{"formula": "gas-phase dissociative ionization e⁻ + YMeCl2 → YMeCl + Cl⁺ + 2 e⁻", "xc": "B2GP-PLYP-D3(BJ)//ωB97X-D3(BJ)", "remark": "not checked against measurements", "thermochemical onset at 0 K [eV]": 18.18}
{"formula": "GeF(NH2)2⁺ + F + 2e⁻ channel in electron ionization of gaseous GeF2(NH2)2", "xc": "PBE0-D3(BJ)//ωB97X-D3(BJ)", "remark": "not checked against measurements", "thermochemical onset at 0 K [eV]": 12.51}
{"formula": "gas-phase ion-pair formation e⁻ + SiMe2(OMe) → SiMe2⁺ + OCH3⁻ + e⁻", "xc": "B2GP-PLYP-D3(BJ)//ωB97X-D3(BJ)", "remark": "not checked against measurements", "thermochemical onset at 0 K [eV]": 9.96}
{"formula": "fragmentation of an isolated TeBr(NH2) molecule into TeBr⁻ and NH2 upon electron attachment", "xc": "B2GP-PLYP-D3(BJ)//ωB97X-D3(BJ)", "remark": "not checked against measurements", "thermochemical onset at 0 K [eV]": -0.03}
{"formula": "gas-phase dissociative ionization e⁻ + BH2(OEt) → BH(OEt)⁺ + H + 2 e⁻", "xc": "ωB97M-V//ωB97X-D3(BJ)", "remark": "not checked against measurements", "thermochemical onset at 0 K [eV]": 10.49}
{"formula": "formation of the SiH2F⁺/I⁻ ion pair in electron collisions with free SiH2FI molecules", "xc": "CCSD(T)//ωB97X-D3(BJ)", "remark": "not checked against measurements", "thermochemical onset at 0 K [eV]": 8.35}
{"formula": "gas-phase dissociative ionization e⁻ + RuMe2 → RuMe + CH3⁺ + 2 e⁻", "xc": "r2SCAN-D4//ωB97X-D3(BJ)", "remark": "not checked against measurements", "thermochemical onset at 0 K [eV]": 12.46}
{"formula": "gas-phase ion-pair formation e⁻ + TiCpMe → TiCp⁺ + CH3⁻ + e⁻", "xc": "PBE0-D3(BJ)//ωB97X-D3(BJ)", "remark": "not checked against measurements", "thermochemical onset at 0 K [eV]": 8.48}